Computed values

r2SCAN+rVV10//rev-vdW-DF2 gives AlCl adsorbed on Rh(211) (remark: the same calculation in rev-vdW-DF2 missed its lab check; the slab's lower magnetic state isn't used) an adsorption energy, with more negative values meaning stronger binding of -4.69 eV and an energy of formation from Al(s), HCl(g) and H2(g) of -3.93 eV.